Computed values

According to DFT (PBEsol), PuSb (P6_3/mmc) (remark: without LO-TO splitting) has a top zone-centre optical mode of 132 cm-1. According to DFT (r2SCAN), Pt3Pd5 (I-4m2) has a theoretical VBM–CBM gap of 0.00 eV. According to PBE0, GeSc2S2Te2 (Imm2) (+1.5% uniaxial strain along [010]) has a theoretical min. direct gap of 1.351 eV. According to r2SCAN+D3(BJ), CH4N2S (Pmc2_1) has a V/N of 10.6 A^3/atom. According to BEEF-vdW, Ti2Rh4Ni2B (I4/mmm) has an E_f of -0.61 eV per atom. According to DFT (PBEsol), Mg3Zn3Se4Te2 (P3m1) has a crystallographic density Dx of 4.428 g/cm3, a mean nearest-neighbour (NN) spacing of 2.528 Å, a cell length a of 4.194 Å, a c-axis length of 20.68 Å and an average Zn-site bond length (4 nearest neighbors) of 2.538 Å. According to PET-OMAD-S (machine-learned potential), Nb2V3Mo (R-3m) (-2% biaxial strain in the (0001) plane) has a V/N of 14.9 A^3/atom. At the PET-OMAD-S+D3(BJ) (machine-learned potential) level, Bi2S2Se (R3m) (remark: without LO-TO splitting) shows a top zone-centre optical mode of 254 cm-1. According to DFT (r2SCAN), NaCa2Fe2N3 (Cc) (remark: doubtful) has a hole eff. mass (directional harmonic avg.) of 1.192 mₑ. At the PET-OMAD-S (machine-learned potential) level, Ta5Cr2 (R-3m) (+1.5% biaxial strain in the (0001) plane) shows an energy relative to the unstrained structure of 5.321 meV/atom and an average in-plane stress (tensile positive) of 3.653 GPa. At the AM05 level, 1T-PdTe2 shows a theoretical VBM–CBM gap of 0.00 eV. Experiment gives it a band gap of 0 eV (C6, a metal, no gap). At the DFT (PBEsol) level, NaCl3 (R-3m) (+1% uniaxial strain along [1-100], other dimensions held) shows an energy relative to the unstrained structure of -0.019 meV/atom and a σ (uniaxial, tension positive) of 0.133 GPa. At the hybrid DFT (HSE06) level, BaGe3O4 (P-62c) (on the lattice of BaSn3O4) shows a theoretical VBM–CBM gap of 3.33 eV. According to DFT (PBEsol), Pt3Cu7 (Amm2) has an electronic density of states near the Fermi level (within about 0.2 eV) of 0.522 states/eV per atom. At the AM05 level, MgNi6Ga (P4/mmm) shows a theoretical VBM–CBM gap of 0.00 eV. According to evGW0@r2SCAN, C12H16NiO2S8 (P-1) (at 4 GPa) has a theoretical VBM–CBM gap of 1.56 eV.